AlCuSrTe3 (space group P2_1/m) by r²SCAN+rVV10 shifted to the HSE06 gap => 589 nm refractive index along an indicatrix axis inclined at 22° to a 3.18, real part of the refractive index for E ∥ b at 589 nm 3.36, refractive index n for 589 nm light polarised at 37° to the c axis 3.71